indium gallium arsenide (InGaAs2), primary In recoil, CuAu-ordered zinc-blende lattice, recoiling atom coordinated by 4 As, 144-atom supercell at 0 K, launched roughly 3° away from [111] (2° from the nearest bonded neighbour), 0.1 Å impact parameter on the As atom 2.6 Å ahead, one trajectory, recoil energy 10.9 eV
functional: RPBE on r2SCAN geometries
remark: not checked against measurements
E_stored (relaxed defect configuration): 4.62 eV

cubic aluminum antimonide (AlSb) (space group F-43m), primary Sb recoil, 4-fold coordinated by Al, 144 atoms in the cell, 0 K, knock-on direction ≈3° from [111] and 68° from an outward bond vector, Al atom 4.6 Å ahead and 2.3 Å off that line, one run with recoil energy 13.1 eV
functional: r2SCAN
remark: not checked against measurements
E_stored (relaxed defect configuration): 6.67 eV

MoS2, recoiling S atom, 2H polytype, bonded to 3 Mo, 150-atom cell at 0 K, at r2SCAN+rVV10's lattice, kicked along [0.8 -1 0.2 -0.14], 60° from pointing at a bonded neighbour, on a line that passes 1.4 Å from the S atom 2.8 Å ahead, one trajectory after a recoil of 13.1 eV
functional: r2SCAN
remark: not checked against measurements
E_stored (relaxed defect configuration): 6.00 eV

tungsten diselenide (WSe2), primary Se recoil, 2H, atom with 3 W neighbours, 150-atom supercell, 0 K, lattice constants from r2SCAN+rVV10, PKA direction ≈3° from [0001], 47° from the direction to a bonded neighbour, path passing 0.2 Å from the Se atom 3.3 Å along it, one MD run with a 42.8 eV PKA
functional: RPBE on r2SCAN geometries
remark: not checked against measurements; run without spin, though a magnetic state lies lower
E_stored (relaxed defect configuration): 8.10 eV

cubic gallium antimonide (GaSb) (space group F-43m), primary Sb recoil, PKA coordinated by 4 Ga, 144-atom supercell, 0 K, recoil direction [-0.2 -1 -0.57], 29° from the direction to a bonded neighbor, impact parameter 1.3 Å with the Ga atom 2.3 Å ahead, single trajectory, PKA energy 14.3 eV
functional: RPBE on r2SCAN geometries
remark: not checked against measurements
E_stored (relaxed defect configuration): 3.15 eV

cubic boron nitride (BN) (space group F-43m), primary B recoil, 4-fold coordinated by N, 184 atoms in the cell, 0 K, knock-on direction ≈3° from [111] and 3° from an outward bond vector, N atom 1.6 Å ahead and 0.1 Å off that line, one run with recoil energy 39.1 eV
functional: RPBE on r2SCAN geometries
remark: not checked against measurements
E_stored (relaxed defect configuration): 14.38 eV